We ran PBEsol on the (100) facet of monoclinic Ba2CaB2S6 (C2/m, No. 12) (9.9-Å-thick slab) and found that its calculated lowest direct bandgap is 1.993 eV.
We ran PBEsol on the (101) facet of tetragonal Ca-Mg-Cu compound Ca2MgCu4 (I4/mcm, No. 140) (6.0-Å-thick slab) and found that its E_vac − EF is 3.50 eV.